CaFeRaS6Sr in F-43m by r2SCAN → E_form -1.31 eV/atom
C4H10Se in P1 by optB88-vdW (remark: doubtful: it includes the strain energy of another functional's geometry) → E_form -0.13 eV/atom